Simulation summary

| formula | symmetry | method | Fermi-level density of states [per eV per atom] |
|---|---|---|---|
| Al5Ti6W | #65 | DFT (r2SCAN) | 0.86 |
| β-uranium disilicide | - | DFT (r2SCAN) | 0.69 |